Si, I at a substitutional site (I_Si), net charge +1 e | r2SCAN (remark: rough, as its electronic state depends on the k-points) | nearest-neighbor I–Si distance: 2.76 Å | k_stretch(I–Si) for the nearest Si: 1.2 eV/Å² | I–Si distance (2nd to 4th nearest Si atoms): 2.84 Å | k_stretch(I–Si) for the 2nd–4th closest Si atoms to I: 0.6 eV/Å²
4H-SiC [P63mc], substitutional I impurity at the C site (I_C), 4H host, defect with net charge +3 on the hexagonal carbon lattice site | r2SCAN | I–Si distance to the 3 nearest Si neighbors: 2.40 Å | I–Si stretching force constant for the 3 nearest Si neighbors: 10.1 eV/Å² | separation between iodine and its 4th closest neighboring silicon atom: 2.42 Å | I–Si stretching force constant for the 4th nearest Si atom: 9.3 eV/Å²